According to transition-state theory on optB88-vdW//r2SCAN+rVV10, the reaction O-H* + HfCl4 → O-HfCl3* + HCl at a full inhibitor layer of 1-hexyne (bound by BuCCH + OH* → C6H9* + H2O; 5.0 per nm²), less one molecule per cell, on amorphous HfO2 with 6.7 OH per nm² (1.19 nm² cell, gas at 10 Pa) (remark: not checked against measurements; from a constrained structure, not a true saddle; one patch of a glass that a learned potential made; the separated products may be too high; the true top may be higher; with estimated vibrations) has a log10 of the net rate per site in s⁻¹ at 150 °C, ignoring competing reactions of 2.3, a log10 of the net rate per site in s⁻¹ at 250 °C, ignoring competing reactions of 1.6 and a log10 of the net rate per site in s⁻¹ at 350 °C, ignoring competing reactions of 1.2.
At the transition-state theory on r2SCAN+rVV10 level, the reaction [C6H5S]* + Ru(tmm)(CO)3 → [C6H5S]Ru(tmm)(CO)2* + CO (Ru(tmm)(CO)3 = tricarbonyl(trimethylenemethane)ruthenium) at a full inhibitor layer of benzenethiol (bound by PhSH → C6H5S* + ½ H2; 5.4 per nm²), less one molecule per cell, on clean (111) surface of copper (surface cell area 1.48 nm², p = 10 Pa) (remark: not checked against measurements; a lower path may exist; from a constrained structure, not a true saddle; the final products' energy is unknown; with estimated vibrations) shows a log10 of the net rate per site in s⁻¹ at 150 °C, ignoring competing reactions of -50.5, a log10 of the net rate per site in s⁻¹ at 250 °C, ignoring competing reactions of -41.1 and a log10 of the net rate per site in s⁻¹ at 350 °C, ignoring competing reactions of -34.6.
According to transition-state theory on optB88-vdW//r2SCAN+rVV10, the reaction O-H* + MoO2Cl2 → O-MoO2Cl* + HCl at a full inhibitor layer of trimethoxy(propyl)silane (bound by Si(nPr)(OMe)3 + H* → SiC5H13O2* + CH4O; 2.0 per nm²) on amorphous WO3 with 4.1 OH/nm² (model of the native oxide on W) (surface cell area 1.46 nm², p = 10 Pa) (remark: not checked against measurements; a product has no bond to the surface, and might desorb; a surface atom is drawn up, over an unknown barrier; from a constrained structure, not a true saddle; one patch of a glass that a learned potential made; the separated products may be too high; with estimated vibrations) has a log10 of the net rate per site in s⁻¹ at 250 °C, ignoring competing reactions of -5.1, a log10 of the net rate per site in s⁻¹ at 400 °C, ignoring competing reactions of -4.2 and a log10 of the net rate per site in s⁻¹ at 550 °C, ignoring competing reactions of -3.5.
According to transition-state theory on optB88-vdW//r2SCAN+rVV10, the reaction [C2H3O2]* + Ru(cymene)(chd) → [C2H3O2]Ru(cymene)* + chd (Ru(cymene)(chd) = (1,3-cyclohexadiene)(p-cymene)ruthenium) at a full inhibitor layer of acetic acid (bound by AcOH → C2H3O2* + ½ H2; 7.6 per nm²), less one molecule per cell, on bare Ru(0001) (1.57 nm² cell, gas at 10 Pa) (remark: not checked against measurements; a spectator ligand has slipped on or left its metal; an unconfirmed saddle; with estimated vibrations) has a log10 of the net rate per site in s⁻¹ at 150 °C, ignoring competing reactions of -25.7, a log10 of the net rate per site in s⁻¹ at 250 °C, ignoring competing reactions of -20.5 and a log10 of the net rate per site in s⁻¹ at 350 °C, ignoring competing reactions of -17.3.
According to transition-state theory on optB88-vdW//r2SCAN+rVV10, the reaction MoOCl4 → MoOCl4* (with its Mo=O added across a bond of the surface's Si, which opens) on SiO2 (amorphous, 4.1 surface F per nm²) (surface cell area 1.45 nm², p = 10 Pa) (remark: r2SCAN+rVV10 missed its lab check on sticking probabilities; a higher saddle may lie on the way; one patch of a glass that a learned potential made; the product can fall back, so it assumes a further step that takes 1 s; the slab has a lower form; with estimated vibrations) has a log10 of the net rate per site in s⁻¹ at 150 °C, ignoring competing reactions of -12.3, a log10 of the net rate per site in s⁻¹ at 250 °C, ignoring competing reactions of -12.6, a log10 of the net rate per site in s⁻¹ at 350 °C, ignoring competing reactions of -12.9 and a log10 of the net rate per site in s⁻¹ at 450 °C, ignoring competing reactions of -13.0.
At the transition-state theory on HSE06-D3(BJ)//r2SCAN+rVV10 level, the reaction N-H* + Y(MeCp)3 → N-Y(MeCp)2* + MeCpH (Y(MeCp)3 = tris(methylcyclopentadienyl)yttrium) on a-Si3N4 surface bearing 4.3 NH2 groups and 4.3 NH groups per nm² (surface cell area 1.16 nm², p = 10 Pa) (remark: r2SCAN+rVV10 missed its lab check on sticking probabilities; its edge-sharing tetrahedra may be unusually reactive; one patch of a glass that a learned potential made; the reference surface relaxed to a lower form; the slab has a lower form) shows a log10 of the net rate per site in s⁻¹ at 150 °C, ignoring competing reactions of -0.4, a log10 of the net rate per site in s⁻¹ at 250 °C, ignoring competing reactions of 1.2, a log10 of the net rate per site in s⁻¹ at 350 °C, ignoring competing reactions of 0.6 and a log10 of the net rate per site in s⁻¹ at 450 °C, ignoring competing reactions of 0.2.
According to transition-state theory on rev-vdW-DF2//r2SCAN+rVV10, the reaction MoF6 → MoF5* + F* at a full inhibitor layer of butanal (bound by butanal → C4H7O* + ½ H2; 4.0 per nm²), less one molecule per cell, on clean (110) surface of tungsten (surface cell area 1.48 nm², p = 10 Pa) (remark: not checked against measurements; the product can fall back, so it assumes a further step that takes 1 s; with estimated vibrations) has a log10 of the net rate per site in s⁻¹ at 250 °C, ignoring competing reactions of 0.9, a log10 of the net rate per site in s⁻¹ at 400 °C, ignoring competing reactions of 0.7 and a log10 of the net rate per site in s⁻¹ at 550 °C, ignoring competing reactions of 0.6.
At the transition-state theory on r2SCAN+rVV10 level, the reaction RuO4 → RuO3* + O* at a full inhibitor layer of diethyl sulfide (bound by Et2S → C2H5S* + C2H5*; 2.2 per nm²) on bare TiN(100) (1.78 nm² cell, gas at 10 Pa) (remark: not checked against measurements; an unconfirmed saddle; its electronic state is in doubt; other bonds change too; with estimated vibrations) shows a log10 of the net rate per site in s⁻¹ at 150 °C, ignoring competing reactions of 4.3, a log10 of the net rate per site in s⁻¹ at 250 °C, ignoring competing reactions of 4.2 and a log10 of the net rate per site in s⁻¹ at 350 °C, ignoring competing reactions of 4.2.